According to ωB97M-V//PBE0-D3(BJ), the gas-phase reaction GaCl2(acac) → GaCl(acac) + Cl (acac: acetylacetonato) (remark: not checked against measurements) has a bond dissociation enthalpy at 298 K of 438.6 kJ/mol, a Gibbs energy of reaction at 298 K and 1 bar of 395 kJ/mol, a Gibbs energy of reaction at 500 K and 1 bar of 365 kJ/mol and a Gibbs energy of reaction at 700 K and 1 bar of 335 kJ/mol.

According to BEEF-vdW on rescaled rev-vdW-DF2 geometries, molybdenum incorporated at one lattice site of the silicon plane that terminates the (112) surface of tetragonal MoSi<sub>2</sub> (remark: the same calculation in rev-vdW-DF2 missed its lab check on pure metals) has a substitution energy (Mo taken from solid Mo, Si returned to solid Si) of 1.97 eV and a segregation energy (from the like site 4.4 Å deep, negative if this site is favored) of -0.28 eV.

At the ωB97M-V//r²SCAN+rVV10 level, SO<sub>2</sub>Cl<sub>2</sub> adsorbate on the (101) surface of α-cristobalite SiO<sub>2</sub> with a single silanol coverage of 4.9 per nm² (coverage 0.61 per nm², intact) (remark: the same calculation in r2SCAN+rVV10 missed its lab check) shows an adsorption energy (negative if bound) of -0.52 eV.

At the HSE06 level, S on O's site in ferroelectric LiNbO3 in R3c (remark: a less sure level; the host's gap is unsure) shows a transition level above valence band (+2/0) of 2.80 eV and a transition level below conduction band (+2/0) of 2.43 eV.

At the PBEsol on r²SCAN+rVV10 geometries level, (Al, H) co-doped rutile TiO<sub>2</sub> (1 Ti-site Al and 1 interstitial H in 8 f.u.) (lowest arrangement found, (101) film clamped to the lattice of RuO2, space group P1, the ideal rutile cell's axes) (remark: not checked against measurements; for one orientation of the dopants) shows a mean Born effective charge of O along a of -2.93 e, a mean Born effective charge of O along b of -2.76 e, a mean Born effective charge of O along c of -3.31 e, a mean Born effective charge of H along a of 0.62 e, a mean Born effective charge of H along b of 0.89 e and a mean Born effective charge of H along c of 0.42 e.

According to B2GP-PLYP-D3(BJ)//ωB97X-D3(BJ), dissociative ionization of gaseous SiH<sub>2</sub>I<sub>2</sub> into SiHI<sub>2</sub> + H⁺ + 2 e⁻ by electron impact (remark: not checked against measurements) has a thermochemical threshold energy at 0 K of 17.15 eV.

According to r²SCAN+rVV10, P21/c HfO<sub>2</sub> with 12.5% of the cations replaced by Ce (clamped to the polar phase's (001) plane at +2% biaxial strain, in its own lowest orientation, one quasi-random Hf28Ce4O64 cell) (remark: not checked against measurements) has a shortest edge of the pseudocubic cell of 5.171 Å, a middle edge of the pseudocubic cell of 5.174 Å and a longest edge of the pseudocubic cell of 5.378 Å.

At the rev-vdW-DF2//r²SCAN+rVV10 level, MoO2Cl2 adsorbed on Si(100)-(2×1), with one H on each dimer atom (1.18 nm² cell) (remark: not checked against measurements; a lower, reacted state exists) shows a molecular adsorption energy (negative if bound) of -0.38 eV.

According to r²SCAN+rVV10, Ru single atom on a free-standing 1H-WSe<sub>2</sub> monolayer with a single O-for-Se substitution in the top Se layer (at its deepest site) (remark: a lower state that displaces an atom of the sheet isn't counted) has a shortest Ru-Se distance of 2.40 Å.

According to LAK on r²SCAN geometries, an In atom (neighbours O at 2.07, 2.22, 2.26, 2.29 and 2.30 Å; H at 1.81 Å; nearest metal In at 3.14 Å; 1.81 Å from the defect) at an O vacancy holding two H (charge 0; as two H on metals; the missing O was bonded to 4 In; nearest metals In at 2.1 Å, In at 2.2 Å, In at 2.3 Å, In at 2.3 Å and In at 3.4 Å) in amorphous In-Ga-Zn oxide (In:Ga:Zn = 10:1:1) (remark: such values missed their lab check, which had only other elements; a learned potential made the glass) has a quadrupole coupling C_Q of ¹¹⁵In of -312 MHz and a field-gradient asymmetry η of 0.58.

At the LDA level, wurtzite AlN with Mg on 25% of the cation sites and Zr on 25% of the cation sites, with the dopants filling whole columns along c (stress-free, Al24Mg12Zr12N48 cell) shows a longitudinal sound speed along c at open circuit of 7.88 km/s.

According to ωB97M-V//ωB97X-D3(BJ), WF<sub>4</sub>Cl → WF<sub>4</sub> + Cl (gas phase) (remark: not checked against measurements) has a bond dissociation energy at 0 K of 3.17 eV.

According to vdW-DF2, H2S adsorbed on bare W(110) (coverage 0.88 per nm², intact) (remark: at best metastable, as a reacted form is lower in r2SCAN+rVV10) has a shortest bond from adsorbate S to surface W of 2.56 Å.

At the RPBE-D3//r²SCAN+rVV10 level, Hf(NMe2)4 adsorbed on hydroxylated rutile SnO2(110), with 4.7 terminal OH and 4.7 bridging OH per nm² (coverage 0.78 per nm², intact) (remark: not checked against measurements; the gap nearly closes, so it's sensitive to the cell and method; depends on the slab's thickness; at best metastable, as a reacted form is lower in r2SCAN+rVV10) shows an adsorption energy (negative if bound) of -1.10 eV.

At the r²SCAN-D4//ωB97X-D3(BJ) level, the H⁻ + PHCl⁺ ion-pair channel of gas-phase PH<sub>2</sub>Cl under electron impact (remark: not checked against measurements) shows a thermochemical threshold energy at 0 K of 11.70 eV.

At the PBEsol level, ZrO<sub>2</sub> (polar orthorhombic Pca2₁) doped with Al on 18.8% of the cation sublattice and charge-balanced by vacancies on 4.69% of O sites (stress-free, one quasi-random Zr26Al6O61 cell, single domain, axis 1 the long one and 3 along the polarization as counted from fluorite) (remark: not checked against measurements; the polar phase is strongly distorted) shows a piezoelectric constant e31 of -0.44 C/m², a piezoelectric constant e32 of -1.44 C/m², a piezoelectric constant e15 of 0.06 C/m² and a piezoelectric constant e24 of 1.02 C/m².